When CsCu2Ti2Te8 (Cm) is calculated with r²SCAN+rVV10, the enthalpy of formation is -0.60 eV/atom.

We ran r²SCAN on Li2GeWO6 (P312) and found that its enthalpy of formation is -2.12 eV/atom.

When AgPdMg2 (Fm-3m) is calculated with r²SCAN, the enthalpy of formation is -0.46 eV/atom.

We ran GGA-PBE on In3MgNa2 (P4/mmm) and found that its enthalpy of formation is -0.12 eV/atom.

When TaThN3 (Pnma) is calculated with r²SCAN+rVV10, the enthalpy of formation is -1.78 eV/atom.

When SnTi2BaO6 (R3m) is calculated with r²SCAN, the enthalpy of formation is -2.92 eV/atom.

When Pb4In3 (R-3m) is calculated with LDA, the enthalpy of formation is 0.02 eV/atom.

We ran r²SCAN on Hg2MgTeO6 (C2/m) and found that its enthalpy of formation is -1.23 eV/atom.